Simulation summary

Within transition-state theory on r2SCAN+rVV10, the reaction Ta(NMe2)5 → Ta(NMe2)4* + NMe2* (with one of the surface's OH pulled off it and onto the Ta, so that the unit has no bond to the surface; Ta(NMe2)5 = pentakis(dimethylamido)tantalum) on a-HfO2 (6.7 OH/nm²) (cell footprint 1.19 nm², gas pressure set to 10 Pa) (remark: this method missed its lab check on sticking probabilities; a lower, reacted state exists; one patch of a glass that a learned potential made; with estimated vibrations) is found to have a log10 of the attempt frequency for reaction from the adsorbed state in s⁻¹ at 250 °C of 13.1 and a decadic logarithm of the rate coefficient in s⁻¹ for reaction out of the adsorbed state at 250 °C of 2.8.